{"formula": "an O vacancy in amorphous Ga-Zn oxide (Ga:Zn = 5:1)", "case": "174-atom sample no. 8", "xc": "HSE06 (relaxed in HSE06) + transition-state theory with r2SCAN prefactors", "remark": "a learned potential made the glass; not checked against measurements", "log10 of the defect's diffusivity in cm²/s (charge +2, at 100 °C)": -26.6, "log10 of the defect's diffusivity in cm²/s (charge +2, at 200 °C)": -21.3, "log10 of the defect's diffusivity in cm²/s (charge +2, at 300 °C)": -17.8, "log10 of the defect's diffusivity in cm²/s (charge +2, at 400 °C)": -15.3}
{"formula": "gas-phase reaction Ga(iPrCp) → Ga + iPrCp", "xc": "PBE0-D3(BJ)", "shortest Ga-C distance to the leaving ligand in the reactant [Å]": 2.402, "longest Ga-C distance to the leaving ligand in the reactant [Å]": 2.428, "total Wiberg-Mayer bond order to the leaving ligand": 1.29, "Bader charge on the leaving ligand in the reactant [e]": -0.49, "electronic dissociation energy to unrelaxed fragments [kJ/mol]": 370}
{"formula": "PF3 adsorbed on the Rh(111) surface precovered with 6.0 × 10^14 Cl atoms/cm²", "case": "lateral cell area: 1.01 nm²", "xc": "rev-vdW-DF2", "remark": "this method missed its lab check on clean surfaces", "adsorption energy (negative if bound) [eV]": -1.63, "change in adsorption energy from the clean surface (positive if weaker) [eV]": 0.18}
{"formula": "beta-silicon nitride", "sg": "P63/m, hexagonal", "case": "Pt_Si defect, dopant-favourable growth limit, (Δμ_Pt, Δμ_Si) = (-0.35, -1.6) eV with respect to the elements", "xc": "r2SCAN with HSE06 band edges", "remark": "an unsure finite-size correction; not checked against measurements", "formation energy with Fermi level at valence band top (charge -3) [eV]": 17.01, "formation energy with Fermi level at valence band top (charge -4) [eV]": 21.39}
{"formula": "the gas-phase dissociation CoCp(NH3) → Co(NH3) + Cp", "xc": "B2GP-PLYP-D3(BJ)//ωB97X-D3(BJ)", "remark": "not checked against measurements; a ground state's spin is unsure", "bond dissociation energy at 0 K [eV]": 3.96}
{"formula": "Si–Ge hydrolysis (cluster: Si(SiH3)2(OH)-GeH3, model for: SiGe, reagent and solvent: water)", "case": "microsolvated by 3 additional waters, in pure water, direct adduct-free channel", "xc": "LC-ωPBE-D3(BJ)/SMD//B3LYP-D4", "remark": "this method missed its lab check; the change with temperature is unreliable; ωB97M-V's barriers for Ge and SiGe are far above those from measured etch rates", "log10 of the Eyring rate per bond in s⁻¹ (80 °C, in pure water)": -1.9, "log10 of the Eyring rate per bond in s⁻¹ (160 °C, in pure water)": -0.7}
{"formula": "Mo(110) at a terrace loading of 8.0 F/nm²", "case": "etch step *MoF4 + *F → MoF5(g) (the Mo is an adatom, and takes F from the terrace), A = 1.12 nm² per surface cell", "xc": "r2SCAN+rVV10", "Bader charge of the reacting F atom at the transition state [e]": -0.71}
{"formula": "gas-phase reaction cyclo[C(CH3)(SiH3)CHCHCHCH] → cyclo[C(CH2)CHCHCHCH] + SiH4", "xc": "CCSD(T)//PBE0-D3(BJ)", "remark": "the same calculation in ωB97M-V missed its lab check on main-group barriers", "activation enthalpy at 298 K (one step) [kJ/mol]": 302.1}
{"formula": "gas-phase DEA reaction SnH3F + e⁻ → SnH2F⁻ + H", "xc": "B2GP-PLYP-D3(BJ)//ωB97X-D3(BJ)", "remark": "not checked against measurements", "thermochemical threshold energy at 0 K [eV]": 0.78}
{"formula": "orthorhombic rhodium silicide (RhSi)", "sg": "Pnma, orthorhombic", "case": "Si_i defect", "xc": "PBEsol + transition-state theory with r2SCAN vibrations", "remark": "the same calculation in r2SCAN missed its lab check on diffusion in compounds; a lower path may exist", "log10 of the defect's own diffusion coefficient in cm²/s at 300 °C (along a)": -15.1}
{"formula": "oxygen vacancy with incorporated hydrogen near the interface between amorphous HfO2 and the amorphous InGaZn4O7 beneath it", "case": "0.9 angstroms inside the InGaZn4O7 (amorphous) from interface 2", "xc": "TASK", "remark": "one site in one model; the glass itself may hold the carrier; the passivant doesn't stay bonded at the defect; a nearby site is lower; a lower state of another sort isn't counted; includes a wider rearrangement of the stack; the same calculation in HSE06 missed its lab check", "transition level above valence band of amorphous InGaZn4O7 (+2/+1) [eV]": 2.01}
{"formula": "monoclinic hafnium oxide", "case": "(C_O + Zr_Hf) complex, charge +4, at a 3-fold site of O, C1 symmetry, atom: the defect's C, with 2 O, 1 Zr and 1 Hf as neighbours", "xc": "r2SCAN meta-GGA", "on-site force constant (stiffest axis, with all other atoms held) [eV/Å²]": 50.9, "on-site force constant (middle axis, with all other atoms held) [eV/Å²]": 43.4, "on-site force constant (softest axis, with all other atoms held) [eV/Å²]": 11.3}
{"formula": "gas-phase reaction Nb(NtBu)(OtBu)3 → Nb(NtBu)(OtBu)2 + OtBu", "xc": "ωB97M-V//PBE0-D3(BJ)", "remark": "not checked against measurements", "bond dissociation enthalpy at 298 K [kJ/mol]": 455.2, "Gibbs energy of reaction at 298 K and 1 bar [kJ/mol]": 388, "Gibbs energy of reaction at 500 K and 1 bar [kJ/mol]": 340, "Gibbs energy of reaction at 700 K and 1 bar [kJ/mol]": 293}
{"formula": "Si/Ti-terminated Ti5Si3(0001) with adsorbed HF", "xc": "detailed balance with unit sticking on optB88-vdW//rev-vdW-DF2", "remark": "the same calculation in rev-vdW-DF2 missed its lab check on binding energies; the program warned about an electronic state", "log10 of the desorption rate constant in s⁻¹ (200 °C)": 9.1, "log10 of the desorption rate constant in s⁻¹ (300 °C)": 10.0, "log10 of the desorption rate constant in s⁻¹ (400 °C)": 10.7}
{"formula": "amorphous In-Ga oxide (In:Ga = 1:1)", "case": "O atom (bonded to 2 In and 2 Ga at 1.90 to 2.39 Å), defect-free, quenched sample 2", "xc": "HSE06 on r2SCAN geometries", "remark": "such values missed their lab check; a learned potential made the glass", "quadrupole coupling C_Q of ¹⁷O [MHz]": 3.55}
{"formula": "the reaction CHCHCHCHCH* → CHCHCHCHC* + H* on Ir(111)", "xc": "rev-vdW-DF2", "remark": "this method missed its lab check", "activation barrier from the adsorbed reactant [eV]": 0.33}
{"formula": "amorphous InGaZnO4", "case": "Ga atom (bonded to 5 O; 2.46 Å from the defect) at interstitial H (charge -1; as a hydroxyl; nearest metals Ga at 2.4 Å, Ga at 2.5 Å, Zn at 2.8 Å, Ga at 2.9 Å and Ga at 3.1 Å)", "xc": "r2SCAN meta-GGA", "remark": "not checked against measurements; a learned potential made the glass; metals trap two of the electrons, and in HSE06 such forms are almost never as stable as charge +1; without the cell's charged background, about 0.2 eV higher per unit of positive charge; with the core hole its sign may differ", "initial-state Ga 1s binding-energy shift (relative to its element's mean in the defect-free film) [eV]": 0.43, "initial-state Ga 1s binding-energy shift (relative to the same atom without the defect) [eV]": 0.47}
{"formula": "cubic cobalt disilicide (CoSi2)", "sg": "Fm-3m, cubic", "case": "freestanding 1.24 nm thick membrane with (100) surface orientation, made, 9 atomic layers thick, Si-terminated top and bottom, top side covered with 7.1 ordered N adatoms per nm²", "xc": "PBEsol on rescaled r2SCAN geometries", "remark": "this method missed its lab check on elements' work functions", "work function (mean of the top and bottom faces) [eV]": 4.92}
{"formula": "otherwise H-covered Si(001)-2×1", "case": "band of the twist of SiH2 bonded to Ge and Si (mixed with the rock of SiH3 bonded to Si; wag of SiH2 bonded to Ge and Si; one mode per cell) at the reacting site after the step Si2H6(g) → Si2H5* + H* (at the two atoms of one dimer (bare Si and bare Ge)), 2.4 nm² cell", "xc": "r2SCAN+rVV10", "remark": "the product may have lower forms", "share of the named motion in the band [%]": 53}
{"formula": "gas-phase electron-impact dissociative ionization e + MoOClBr → MoOBr⁺ + Cl + 2e", "xc": "ωB97M-V//ωB97X-D3(BJ)", "remark": "not checked against measurements", "thermochemical threshold energy at 0 K [eV]": 12.58}
{"formula": "reaction [Y(H2O)8]³⁺ + NH2OH ⇌ [Y(NH2OH)(H2O)7]³⁺ + H2O in aqueous solution", "case": "ligand, in any protonation state: hydroxylamine", "xc": "PBE0-D3(BJ)/SMD//B3LYP-D4 with 12 explicit outer waters", "remark": "the same calculation in ωB97M-V/SMD missed its lab check; the method's mean absolute error on like measurements is 2.2 log units", "log10 of the binding constant at 25 °C": 4.6}
{"formula": "elementary step Ir(CH2CHCH2)(CO)3* → Ir(CO)3* + CH2CHCH2* on IrAl(110) with mixed Al/Ir termination", "xc": "RPBE//rev-vdW-DF2", "remark": "this method puts whole depositions too far uphill", "reaction energy (each species adsorbed separately) [eV]": -0.65}
{"formula": "cubic PdAl2", "sg": "Fm-3m, cubic", "xc": "RPBE", "lattice constant a [Å]": 5.9841}
{"formula": "one added water molecule (whole or as two hydroxyls) in amorphous In-Ga oxide (In:Ga = 1:2)", "case": "at a site beside a void where it rests at charge 0 as two hydroxyls, with O bonded to Ga at 1.86 Å, Ga at 2.09 Å, and O bonded to Ga at 1.89 Å, Ga at 2.07 Å, Fermi level at the conduction band minimum, against water vapour", "xc": "HSE06 hybrid DFT", "remark": "a learned potential made the glass; not checked against measurements, and a related check on crystals missed; without dispersion; one site in one model", "formation energy (charge 0) [eV]": -0.91}
{"formula": "isolated system of one neutral phosphorus atom and one neutral manganese atom", "case": "lowest state found, a positive value means Mn is the positive end of the dipole", "xc": "scalar-relativistic r2SCAN", "dipole moment (1.8 Å apart) [D]": 3.14, "dipole moment (2 Å apart) [D]": 3.76}
{"formula": "Er-doped polar orthorhombic HfO2 (Pca2₁) with Er on 6.25% of cation sites and charge-compensating vacancies on 1.56% of O sites", "case": "fully relaxed, one Hf30Er2O63 special quasirandom structure (SQS), single-domain, x_1 along the long axis and x_3 along P, with P referenced to fluorite", "xc": "DFT-LDA", "remark": "not checked against measurements", "elastic constant C11 [GPa]": 409, "elastic constant C22 [GPa]": 400, "elastic constant C33 [GPa]": 392, "elastic constant C23 [GPa]": 137, "elastic constant C13 [GPa]": 135, "elastic constant C12 [GPa]": 168}
{"formula": "alpha-alumina", "case": "Ru_i defect, lowest formation energy configuration for each q", "xc": "HSE06 hybrid DFT", "remark": "the supercell may bias an open shell's anisotropy; not checked against measurements", "lowest principal value of the elastic dipole (positive if it expands the crystal) (charge +1, Fermi level at the valence band top) [eV]": 18.9, "middle principal value of the elastic dipole (positive if it expands the crystal) (charge +1, Fermi level at the valence band top) [eV]": 21.4, "highest principal value of the elastic dipole (positive if it expands the crystal) (charge +1, Fermi level at the valence band top) [eV]": 36.6}
{"formula": "C on Si's site near the interface of SiO2 on the polar faces of 4H-SiC", "case": "6.4 Å into the 4H-SiC from interface 2, the C face, (000-1), of 4H-SiC against SiO2, at a site bonded to 4 C, Fermi level at the VBM of 4H-SiC, against graphite and Si", "xc": "HISS", "remark": "one site in one model; not checked against measurements", "formation energy (charge 0) [eV]": 4.14}
{"formula": "gaseous ZrH2", "xc": "r2SCAN-D4//PBE0-D3(BJ)", "remark": "a ground state's spin is unsure", "energy of the broken-symmetry singlet relative to the triplet [kJ/mol]": 14.9}
{"formula": "hydroxylated monoclinic ZrO2(-111), with 4.5 bridging OH per nm², carrying the product of O-H* + Ru(tmm)(CO)3 → O-Ru(CO)3(tmm·H)*", "case": "reaction Ru(CO)3(tmm·H)* + H2 → RuH(CO)3(tmm·H)* + H* (with that H on an atom that held the fragment), slab cell with a surface area of 1.33 nm²", "xc": "optB88-vdW//r2SCAN+rVV10", "remark": "not checked against measurements; the reference surface relaxed to a lower form; the surface rearranged as it relaxed", "transition-state energy (relative to the separated reactants) [eV]": 1.12, "reaction energy (from the separated reactants to the adsorbed products) [eV]": -0.37}
{"formula": "wurtzite AlN with Li on 12.5% of the cation sites and Hf on 25% of the cation sites", "case": "stress-free, one quasi-random Al30Hf12Li6N48 cell, single domain", "xc": "DFT-LDA", "remark": "not checked against measurements", "piezoelectric constant e33 [C/m²]": 3.66, "piezoelectric constant e31 [C/m²]": -0.86, "piezoelectric constant e15 [C/m²]": -0.20, "piezoelectric constant e31,f of a clamped film [C/m²]": -4.21}
{"formula": "O-deficient t-Hf0.5Zr0.5O2 (P42/nmc) with 1.56% of O sites vacant and uncompensated", "case": "lattice-matched to the polar phase's (111) plane under 0% biaxial strain, own minimum-energy orientation, cation disorder from a single Hf16Zr16O63 SQS", "xc": "r2SCAN+rVV10", "volume per cation site [Å³]": 33.22, "mean in-plane stress (positive if tensile) [GPa]": -0.1}